O3 on hydroxylated h-La2O3(0001) (10.0 OH/nm²), coverage 0.83 per nm², intact
functional: ωB97M-V//r²SCAN+rVV10
remark: not checked against measurements; one of several forms of this termination; the surface is metastable, as it has a lower form
E_ads (negative for stable adsorption): -1.29 eV

polar orthorhombic (Pca21) ZrO2 with Lu on 12.5% of the cation sites and Ta on 12.5% of the cation sites, stress-free, one quasi-random Zr24Lu4Ta4O64 cell, uniform polarization reversal through the tetragonal structure
functional: PBEsol
remark: not checked against measurements
transition-state energy for polarization switching, relative to the initial polar state: 40.5 meV per formula unit
energy difference between the reversed and initial states at fixed dopant positions: -0.8 meV per formula unit
Ps = ΔP/2 along the c axis: 54.1 μC/cm2

gaseous MoBr5⁻, triplet, anion of: molybdenum pentabromide
functional: B2GP-PLYP-D3(BJ)//ωB97X-D3(BJ)
remark: the singlet is spin-contaminated, so the true gap is probably about twice this
S–T gap E_singlet − E_triplet (without ZPVE): 0.36 eV

Cu substituting for Si at the (011) twin boundary in MnP-type NiSi, one solute atom per 0.66 nm²
functional: PBEsol
remark: not checked against measurements
Rice-Wang change in cleavage work per impurity atom (negative when embrittling), impurity at its minimum-energy site on either cleaved surface: -0.16 eV

pristine Ru(0001), reaction TiCl4 → TiCl3* + Cl* at a full inhibitor layer of acetic acid (bound by AcOH → C2H3O2* + ½ H2; 7.6 per nm²), 1.57 nm² cell, gas at 10 Pa
functional: transition-state theory on optB88-vdW//r²SCAN+rVV10
remark: not checked against measurements; the adsorbed precursor is ionized, so this holds only at about one per cell; the inhibitors move aside, over an unknown barrier; the product can fall back, so it assumes a further step that takes 1 s; with estimated vibrations
log10 of the site-normalised net rate (s⁻¹) at 150 °C, parallel reactions not considered: -21.0
log10 of the site-normalised net rate (s⁻¹) at 250 °C, parallel reactions not considered: -19.4
log10 of the site-normalised net rate (s⁻¹) at 350 °C, parallel reactions not considered: -18.3

SrVO3(001)/Pca2_1-ZrO2(001)/SrVO3(001) heterostructure in short circuit with SrO electrode termination at both interfaces, 8 cation planes thick, cubic perovskite SrVO3 strained to fit the film, abrupt single-domain model, polarization counted from cubic fluorite, at the interface that the polarization points toward
functional: r²SCAN+rVV10
remark: not checked against measurements; the electrode is strained by up to 6.3%
area-normalised count of contacts from film zirconium to electrode strontium: 30.0 per nm²
minimum distance between Zr in the film and Sr in the electrode: 3.56 angstrom
mean contact distance between the film's zirconium and the electrode's strontium atoms: 3.66 angstrom

a-SiOC (9 at.% C, H-free, Si42C10O64 supercell), reaction Si-C + H2 → Si-H + H-C of one molecule with one Si-C bond, at one 2.05 Å bond picked for a low transition state, with the attacked Si bonded to 2 O and 2 C, and the leaving C to 4 Si at angles of 100°, 101° and 113° to the bond
functional: r²SCAN on r²SCAN+rVV10 geometries
remark: the same calculation in r2SCAN+rVV10 missed its lab check on reaction energies; the glass is a bond-switching model
reaction energy relative to the gas-phase molecule and the pristine glass (negative = exothermic): -0.12 eV

a-Al2O3 with a surface OH coverage of 7.2 per nm², reaction [C5H9O2]* + MoCl5 → Cl* + [C5H9O2]MoCl4* at a full inhibitor layer of pivalic acid (bound by tBuCOOH + OH* → C5H9O2* + H2O; 3.6 per nm²), 1.11 nm² cell, gas at 10 Pa
functional: transition-state theory on optB88-vdW//r²SCAN+rVV10
remark: not checked against measurements; from a constrained structure, not a true saddle; one patch of a glass that a learned potential made; the slab has a lower form; with estimated vibrations
Ea(from adsorbed state, 400 °C) in the Arrhenius rate law: 3.59 eV
base-10 logarithm of the unimolecular rate constant from the adsorbed state in s⁻¹ at 400 °C: -16.6
base-10 logarithm of the reactive sticking coefficient, 400 °C: -30.0

C4H5O4⁻(aq), singlet, protonated at carboxyl O; ligand, in any protonation state: succinate
functional: ωB97M-V/SMD//B3LYP-D4 with no outer waters
highest occupied MO energy: -9.522 eV
E_LUMO (possibly a diffuse state): 1.020 eV
continuum solvation energy: -314.8 kJ/mol
dipole moment μ about the centre of mass: 12.21 D

amorphous indium gallium zinc oxide with an atomic ratio of In:Ga:Zn = 5:1:3, Zn atom (bonded to 4 O; 3.97 Å from the defect) at an O vacancy holding two H (charge 0; as two H on metals; the missing O was bonded to 3 In and 1 Zn; nearest metals In at 2.0 Å, In at 2.5 Å, Zn at 2.5 Å, In at 2.7 Å and In at 2.8 Å)
functional: LAK on r²SCAN geometries
remark: such values missed their lab check; a learned potential made the glass; includes a lasting rearrangement of the glass
⁶⁷Zn quadrupolar coupling constant C_Q: 19.0 MHz

the gas-phase dissociative ionization e⁻ + Hf(MeCp)2 → Hf(MeCp) + MeCp⁺ + 2 e⁻
functional: r²SCAN-D4//ωB97X-D3(BJ)
remark: not checked against measurements; a ground state's spin is unsure
thermochemical onset at 0 K: 12.38 eV

gas-phase dissociation SiMe2(OSiMe3)2 → SiMe2(OSiMe3) + OSiMe3, parent molecule: octamethyltrisiloxane
functional: r²SCAN-D4//ωB97X-D3(BJ)
remark: not checked against measurements
bond dissociation energy at 0 K: 5.73 eV

amorphous indium gallium zinc oxide with an atomic ratio of In:Ga:Zn = 2:1:1, Ga atom (bonded to 4 O at 1.82 to 1.94 Å), defect-free, quenched sample 1
functional: r²SCAN with semicore states
remark: such values missed their lab check; a learned potential made the glass; the sign means little, as η is near 1
gallium-71 quadrupolar coupling C_Q: -17.3 MHz

wet-etch reaction in which aqueous F⁻ breaks the Si-Si bond of silicon modeled as a Si(SiH3)2(OH)-SiH3 cluster, 2 further explicit waters, etchant at 1 mol/L, associative path
functional: PBE0-D3(BJ)/SMD//B3LYP-D4
remark: this method missed its lab check
maximum Gibbs energy rise from the reactants or any minimum to a later transition state at 25 °C: 55.5 kJ/mol
log10 of the Eyring rate constant per bond (s⁻¹) at 25 °C and 1 M etchant: 3.1

wurtzite AlN with Zn on 25% of the cation sites and Zr on 25% of the cation sites, stress-free, one quasi-random Al24Zn12Zr12N48 cell, single domain
functional: r²SCAN+rVV10
remark: this method missed its lab check
piezoelectric charge constant d33: 23.2 pm/V
piezoelectric charge constant d31: -8.4 pm/V
piezoelectric charge constant d15: -3.6 pm/V
d33,f piezo coefficient of a clamped thin film (c-axis direction): 13.12 pm/V

bare Mo(110) surface, C atom (bonded to H, 2 C and Ru, and to Mo of the surface; one of 2 alike) of intact adsorbed RuCp2, coverage 0.89 per nm²
functional: RPBE ΔSCF on r²SCAN+rVV10 geometries
remark: not checked against measurements; partly dissociated, with a bond stretched by over 18%
C 1s core-level shift relative to C bonded to H, 2 C and Ru in gas-phase RuCp2 (adsorbate-free surface's work function added): -1.23 eV

NbH4 → NbH3 + H (gas phase)
functional: B2GP-PLYP-D3(BJ)//ωB97X-D3(BJ)
remark: not checked against measurements; a structure keeps a stray imaginary mode
bond dissociation energy at 0 K: 2.70 eV

V_O defect in the interface region of SiO2 on Si(111), 2.2 Å into the amorphous SiO2 from interface 2, at a site bonded to 2 Si, Fermi level at the VBM of Si, against O2 molecules
functional: HISS
remark: one site in one model; not checked against measurements
E_form(q = 0): 5.56 eV

CH3CH2CH2CH2* → CH3CH2CH2CH* + H* on the Si-terminated NbSi2(10-12) surface
functional: rev-vdW-DF2
remark: the barrier may be too low, as DFT didn't follow the whole path
C–H distance in the transition state, breaking bond: 1.80 angstrom
magnitude of the imaginary frequency at the transition state in the rigid-slab approximation: 575 cm⁻¹
q_ads(TS), net Bader charge: -1.17 e
zero-point vibrational energy correction to the forward reaction barrier: -0.15 eV

amorphous indium gallium zinc oxide with an atomic ratio of In:Ga:Zn = 10:1:1, Zn atom (bonded to 5 O at 1.90 to 2.46 Å), defect-free, quenched sample 1
functional: r²SCAN with semicore states
remark: such values missed their lab check; a learned potential made the glass; the sign means little, as η is near 1
⁶⁷Zn quadrupolar coupling constant C_Q: 22.1 MHz

gaseous B(CF3)Cl2, name: dichloro(trifluoromethyl)borane
functional: ωB97X-D3(BJ)
B Hirshfeld charge: 0.15 e
sum of Hirshfeld atomic charges over the CF3 group: -0.12 e
charge on each chlorine atom by Hirshfeld partitioning: -0.02 e

β-Si3N4(0001) with 6.0 OH and 6.0 NH per nm², carrying the product of Ru(dmbd)(CO)3 → Ru(dmbd)(CO)2* + CO, reaction Ru(dmbd)(CO)2* + H2 → Ru(dmbd)(CO)(H2)* + CO, 1.50 nm² cell
functional: r²SCAN+rVV10
remark: not checked against measurements; the reference surface relaxed to a lower form; the slab has a lower form
ETS − E(separated reactants): 1.58 eV
max ΔE‡ from a minimum on the path: 1.76 eV
adsorbed-product state energy with respect to the isolated reactants: 1.33 eV
overall energy change of reaction from isolated reactants to isolated products: 1.42 eV
reaction energy for desorption of the gaseous product: 0.09 eV

single Mo adatom on W(110) with 0.25 ML Sb substituted into the top layer
functional: r²SCAN+rVV10
remark: this method missed its lab check on metal adatoms; the added element's arrangement is assumed; one such structure, met by chance
ΔE_ads relative to the free atom, after incorporation into or rearrangement of the surface: -7.233 eV

pseudomorphic Pd on Zn(0001)
functional: PBEsol
remark: the same calculation in r2SCAN+rVV10 missed its lab check on wetting
formation energy per atom of monolayer 1 relative to the unstrained bulk metal (negative = wetting): 0.08 eV
incremental formation energy per atom of layer 2 vs. unstrained bulk metal: 0.13 eV
incremental formation energy per atom of layer 3 vs. unstrained bulk metal: 0.14 eV
Δγ for the first monolayer, bulk-metal reference: 0.22 J m⁻²
Eb per atom at 1 ML vs. free atoms (positive = bound): 4.36 eV
energy of the substrate-capped first monolayer relative to the uncapped overlayer, per film atom: -0.48 eV

AlH(CH3)2(ads) → Al(CH3)2(ads) + H(ads) on IrAl(110) with mixed Al/Ir termination
functional: r²SCAN+rVV10//rev-vdW-DF2
remark: the same calculation in rev-vdW-DF2 missed its lab check; a bond is so stretched that an adsorbate may be little more than its pieces; it probably has a faster way to split
activation energy from the adsorbed reactant: 0.34 eV

gaseous MgCp(NHMe)⁻, doublet, anion of: (cyclopentadienyl)(methylamido)magnesium
functional: ωB97X-D3(BJ)
remark: the ion is at best metastable
zero point energy (ZPE): 3.691 eV

Al3Sc (Pm-3m)
functional: PBEsol + defect scattering theory
remark: not checked against measurements
residual resistivity per at.% excess Al in the dilute limit, with Sc vacancies as the compensating defect: 17.9 uOhm cm

the gas-phase reaction MnCl → Mn + Cl
functional: a collision-limit estimate on ωB97M-V//PBE0-D3(BJ)
remark: not checked against measurements
upper bound on log10(k∞/s⁻¹) at 200 °C: -21.8
upper bound on log10(k∞/s⁻¹) at 300 °C: -15.5
upper bound on log10(k∞/s⁻¹) at 400 °C: -11.0

a-SiO2 with a surface OH coverage of 4.1 per nm², reaction O-H* + Ru(EtCp)2 → O-Ru(EtCp)* + EtCpH (Ru(EtCp)2 = bis(ethylcyclopentadienyl)ruthenium) at a full inhibitor layer of pivalic acid (bound by tBuCOOH + OH* → C5H9O2* + H2O; 2.8 per nm²), less one molecule per cell,, 1.45 nm² cell
functional: rev-vdW-DF2//r²SCAN+rVV10
remark: not checked against measurements; one patch of a glass that a learned potential made; the slab has a lower form
adsorbed-product state energy with respect to the isolated reactants: 0.61 eV

amorphous In-Ga oxide (In:Ga = 1:2), Ga atom (neighbours O at 1.87, 1.97, 2.03 and 2.10 Å; H at 1.55 Å; nearest metal Ga at 2.78 Å; 1.55 Å from the defect) at interstitial H (charge -1; as H on metal; nearest metals Ga at 1.5 Å, Ga at 2.2 Å, Ga at 2.8 Å, Ga at 3.1 Å and Ga at 3.7 Å)
functional: HSE06 on r²SCAN geometries
remark: such values missed their lab check; a learned potential made the glass; usually not the lowest form at this charge; includes a lasting rearrangement of the glass
gallium-71 quadrupolar coupling C_Q: -30.4 MHz
asymmetry parameter of the nuclear quadrupole interaction: 0.23

amorphous form of InGaZnO4, Zn atom (bonded to 4 O; 3.41 Å from the defect) at interstitial H (charge -1; as H on metal; nearest metals In at 1.8 Å, Zn at 2.0 Å, Ga at 2.9 Å, Ga at 3.0 Å and Ga at 3.2 Å)
functional: r²SCAN
remark: not checked against measurements; a learned potential made the glass; usually not the lowest form at this charge; includes a lasting rearrangement of the glass; without the cell's charged background, about 0.2 eV higher per unit of positive charge; with the core hole its sign may differ
initial-state Zn 1s core-level shift (CLS) from the mean Zn binding energy in the defect-free film: -0.19 eV
initial-state Zn 1s core-level binding energy shift relative to the same atom in the defect-free structure: -0.07 eV

ferroelectric t-PbTiO3(001) (P4mm) between (001)-oriented aluminum plates with no voltage across them, 17 cation planes thick, ending in TiO2, fcc Al strained to fit the film, abrupt single-domain model
functional: r²SCAN+rVV10
remark: not checked against measurements; carriers spilled into the film in r2SCAN+rVV10, so barriers and fields reflect a pinned band edge, not the interface
zero-field polarization Pz of the local structure in the middle of the film: 85.0 μC/cm2